DFT results

According to DFT-PBEsol, AgScSe<sub>4</sub>Zn<sub>2</sub> (space group Pm) has an average Sc-site bond length (4 nearest neighbors) of 2.571 angstrom. According to DFT-r2SCAN, B<sub>2</sub>In<sub>2</sub>N<sub>5</sub>Sc (space group Cm) has an average Sc-site bond length (4 nearest neighbors) of 2.085 angstrom. According to DFT-HSE06, SbSc3S4Te2 (space group Cm) has an average Sc-site bond length (4 nearest neighbors) of 2.582 angstrom. At the DFT-r2SCAN level, ScInAl2O6 (space group Cm) shows an average Sc-site bond length (4 nearest neighbors) of 2.051 angstrom.